Simulation summary

GaOF [Pmn2_1] by derived from HSE06, and from the study of self-trapping (r2SCAN, with the carrier's self-interaction removed), with any spin-orbit correction → theoretical E_g (incl. any SOC shift) − STH level depth 1.89 eV
Li2PtSb [F-43m] by DFT-r2SCAN → total magnetic moment per atom 0.0 μB per atom
Pd8Au2Te [C2/m], (20-1) surface by DFT-r2SCAN → WF 5.0 eV
Bi2S3 [Pnma], nitrogen interstitial (N_{i}) by the study of a defect (r2SCAN+rVV10, against HSE06's band edges) → E_f(defect) at E_F = (E_V + E_C)/2 for the most favorable chemical potentials 3.20 eV, midgap interstitial formation energy E_form relative to the elemental phase 2.17 eV
V5Sb4 [I4/m], no spin by DFT-r2SCAN → heat of formation -0.2 eV per atom
TbHf4N6 [Cmcm] by DFT-r2SCAN (remark: 4f moments left out) → total magnetic moment per atom 0.0 μB per atom
FeIrO4 [Cmmm] by DFT-r2SCAN → ρ 8.24 g/cm3, decomposition energy ΔE_d (compound minus competing phases) 1 meV atom⁻¹, E_coh per atom 5.05 eV per atom
AgMg2GaSe4 [I-42m] by an optimally tuned hybrid with spin-orbit coupling → theoretical bandgap energy 3.1 eV